Simulation summary

Q: What does r²SCAN give for HfTi6Sn6 (space group P6/mmm, No. 191)?
A: The calculated band gap E_g is 0.00 eV.

Task: estimate the HSE06 result for Rb3Ag2RhCl9 (space group P-3m1, No. 164).
Answer: calculated band gap E_g 0.00 eV